{"formula": "gaseous Si2H5(NiPr2)⁺", "case": "doublet, cation of: (diisopropylamino)disilane", "xc": "ωB97X-D3(BJ)", "lowest spin population on any one CH group from Hirshfeld analysis": 0.03, "maximum Hirshfeld spin population on a single CH group": 0.04, "Hirshfeld spin density on N": 0.64, "Hirshfeld group spin population ρ_spin(SiH2)": 0.07, "Hirshfeld group spin population ρ_spin(SiH3)": 0.06}
{"formula": "gaseous iPrCp", "case": "name: isopropylcyclopentadienyl radical", "xc": "ωB97X-D3(BJ)", "lowest spin population on any one CH group from Hirshfeld analysis": -0.04, "maximum Hirshfeld spin population on a single CH group": 0.37, "Hirshfeld spin density on the carbon bearing no hydrogen atoms": 0.36}
{"formula": "gaseous aniline⁺", "case": "doublet, cation of: aniline", "xc": "ωB97X-D3(BJ)", "lowest spin population on any one CH group from Hirshfeld analysis": -0.03, "maximum Hirshfeld spin population on a single CH group": 0.31}